DFT results

formula & case & method & remark & result \\
\hline
AbA/CaC/AcA/CbC-stacked 4-layer MoS$_2$ & stacking order: bottom → top, anions: uppercase & DFT-LDA & not checked against measurements; the LDA lacks long-range dispersion & binding energy per interface between layers 12.71 meV Å⁻² \\
parallel-oriented BN bilayer during a lateral shift of its top layer from Ab Bc to Ab Ca stacking & biaxially strained by -2%, stacking written from the bottom layer up, anion sites capitalized & DFT-LDA & not checked against measurements; the LDA lacks long-range dispersion & interlayer binding energy E$_b$ 10.40 meV Å⁻² \\
a bilayer of α-In2Se3 (fourfold side up) on α-In2Se3 (fourfold side down) sliding from AbBcA BaCcB to AbBcA CbAaC stacking & at -1% biaxial strain, sites lettered from the bottom, anions in capitals & optB86b-vdW & not checked against measurements; a layer's own planes slip at some shifts, so it may keep its form only by symmetry; sensitive to the choice of valence shells & interlayer binding energy E$_b$ 20.15 meV Å⁻²; τ$_{max}$ for interlayer sliding 350 MPa \\
5-layer stack of WSe2 in AbA CaC BcB CaC AcA stacking & stacking order: bottom → top, anions: uppercase & r2SCAN+rVV10 & not checked against measurements & binding energy per interface between layers 22.04 meV Å⁻²; potential step (top vacuum minus bottom vacuum) 48.0 mV; vertical electric polarisation P_2D (upwards taken as positive) 0.425 pC/m \\
AbA BcB CbC AcA polytype of 4-layer WS$_2$ & stacking order: bottom → top, anions: uppercase & DFT-LDA & not checked against measurements; the LDA lacks long-range dispersion & binding energy per interface between layers 12.30 meV Å⁻² \\